r2SCAN gives an atomically thin sheet of LaOBiSeS (remark: doubtful: it includes the strain energy of another functional's geometry) an energy of mixing from LaOBiS2 and LaOBiSe2 as such sheets of -18.07 meV/atom.